{"compound": "a-InGaZnO4 cooled at a rate of 3 × 10¹² K/s", "system": "Zn atom (bonded to 5 O at 1.91 to 2.41 Å), undefected host, quenched structure no. 8", "method": "r2SCAN", "remark": "such values missed their lab check; a learned potential made the glass", "⁶⁷Zn quadrupole coupling constant (C_Q) [MHz]": 25.9, "asymmetry parameter η of the electric field gradient tensor": 0.72}